{"formula": "O2PbRb2", "sg": "P-1", "xc": "HSE06 hybrid DFT", "computed minimum direct energy gap [eV]": 2.71}
{"formula": "AgGaSeTe", "sg": "Cc", "xc": "r2SCAN+rVV10", "heat of formation [eV per atom]": -0.40}